DFT results

layered perovskite Sr4Ti3O10 (Ruddlesden-Popper) with 1 La and 1 Na in place of Sr for every 2 formula units, lowest-energy configuration found, zero stress, space group P1 / DD-PBE0 on r2SCAN+rVV10 geometries (remark: not checked against measurements; the Ruddlesden-Popper cell can't hold tilts that may lower it) / calculated band gap Eg: 3.61 eV
molybdenum disilicide (I4/mmm, tetragonal), vacancy-assisted chromium migration, replacing molybdenum, with a molybdenum-site vacancy as its partner / RPBE on r2SCAN geometries (remark: the same calculation in r2SCAN missed its lab check; may not be converged with the cell's size; an upper bound) / extrinsic diffusion activation energy (fixed vacancy concentration): 5.82 eV